First-principles data

Crystal  Space group  Case  Theory  ω at 50% κ_ph accumulation [1/cm]  ω at 90% κ_ph accumulation [1/cm]
gold(III) oxide chloride (AuOCl)  R-3, rhombohedral  calculated at 600 K  r2SCAN  28  73
Na2CoSe2  Ibam, orthorhombic  calculated at 300 K  r2SCAN  32  86